Computed values

Crystal  Symmetry  System  Theory  Result
NiCo2SiGe  P-6m2  Fe substituting for Ni, under +1.5% of biaxial strain in the (0001) plane (on the ordered crystal's own axes), 1 in 6  PBE  cell parameter a 3.846 Å; lattice parameter c 4.901 Å; average distance from the dopant site to its 11 nearest neighbors 2.446 Å; relative change in volume per atom -0.755 %
BaInBO3F2  P-62c  Si substituting for B, 1 in 6  PBEsol  cell parameter a 5.075 Å; lattice parameter c 9.651 Å; average distance from the dopant site to its 3 nearest neighbors 1.604 Å; relative change in volume per atom 2.533 %
ordered Mg0.75Zn0.25O  Pm-3m  -  PBEsol  cell parameter a 4.229 Å
MgZnSn2O6  R3  Sb substituting for Sn (site 2 of 2), 1 in 8  PBE  cell parameter a 5.369 Å; lattice parameter c 14.34 Å; average distance from the dopant site to its 6 nearest neighbors 2.067 Å; relative change in volume per atom 0.989 %